Within r²SCAN, Zr₃O₃N₂ [No. 15] is found to have a formation energy from the elements of -2.85 eV/atom. CuAuBe₄ [No. 216] was studied in r²SCAN, where its formation energy from the elements equals -0.18 eV/atom. Mn₂Si [No. 194] was studied in r²SCAN, where its formation energy from the elements equals -0.26 eV/atom. Within r2SCAN+rVV10, Cs2PtGe2 [C2/c] (no spin) is found to have a formation energy from the elements of -0.28 eV/atom. When In2Se3 (phase not stated) is measured, the formation enthalpy is -82 kcal/mol, or -0.711 eV/atom (298 K). In2Se3 [Cmc21] was studied in r²SCAN, where its formation energy from the elements equals -0.69 eV/atom. Within r²SCAN, TaMnSb [No. 139] is found to have a formation energy from the elements of -0.17 eV/atom. Within r²SCAN, Cd7(BO3)4 [P21/c] is found to have a formation energy from the elements of -1.81 eV/atom. Bi₁₄O₂₀(SO₄) [No. 8] was studied in HSE06, where its formation energy from the elements equals -1.18 eV/atom. Within r²SCAN, NaTlF₂ [No. 63] (without spin polarization) is found to have a formation energy from the elements of -2.31 eV/atom. Zr₅Bi₃O [No. 193] was studied in r²SCAN, where its formation energy from the elements equals -0.89 eV/atom. Ca6Ni16Si7 [R3m] was studied in r²SCAN, where its formation energy from the elements equals -0.46 eV/atom. Within r²SCAN, LuTa₃O₉ [No. 11] is found to have a formation energy from the elements of -3.29 eV/atom. Within r2SCAN+rVV10, hexagonal Mg₃BN₃ is found to have a formation energy from the elements of -1.08 eV/atom. Experiment gives Ga2O3 (C2/m) a formation enthalpy of -259.9 kcal/mol (298 K). Within HSE06, kappa-Ga₂O₃ [No. 33] is found to have a formation energy from the elements of -1.94 eV/atom. In the lab, MgSe (NaCl type (B1), Fm-3m) shows a formation enthalpy of -272 kJ/mol (298 K). Within r2SCAN+rVV10, MgSe [No. 87] (without spin polarization) is found to have a formation energy from the elements of -1.44 eV/atom. Within HSEsol, Dy15AsO24 [R3] is found to have a formation energy from the elements of -3.62 eV/atom. CaGe [Pnma] was studied in r²SCAN, where its formation energy from the elements equals -0.75 eV/atom. In the lab, BiPO4 (monoclinic, P21/c) shows a formation enthalpy of -1173 kJ/mol, or -2.026 eV/atom. Within r2SCAN+rVV10, BiPO4 [P21/m] is found to have a formation energy from the elements of -2.14 eV/atom. RaHfSe3 [C2/m] was studied in r²SCAN, where its formation energy from the elements equals -1.88 eV/atom. BaTa₁₀Ru₈ [No. 123] was studied in r²SCAN, where its formation energy from the elements equals -0.22 eV/atom. Within r²SCAN, Na₂ScInS₄ [No. 166] is found to have a formation energy from the elements of -1.56 eV/atom. Within r²SCAN, NiVO₃ [No. 63] is found to have a formation energy from the elements of -2.00 eV/atom. SrCaNCl [Imma] was studied in r2SCAN+rVV10, where its formation energy from the elements equals -1.75 eV/atom. Experiment gives ZnSiP2 (I-42d) a formation enthalpy of -123.9 kJ/mol, or -0.321 eV/atom. Within HSE06, ZnSiP2 [Pca21] is found to have a formation energy from the elements of -0.39 eV/atom.